First-principles data

According to rev-vdW-DF2//r²SCAN+rVV10, the reaction RuO4 → RuO3* + O* at a full inhibitor layer of 1-hexyne (bound by BuCCH → C6H9* + ½ H2; 5.6 per nm²) on bare TiN(100) (1.78 nm² cell) (remark: not checked against measurements; a surface atom is drawn up, over an unknown barrier; other bonds change too; the inhibitors move aside, over an unknown barrier) has an adsorbed-product state energy with respect to the isolated reactants of -5.15 eV.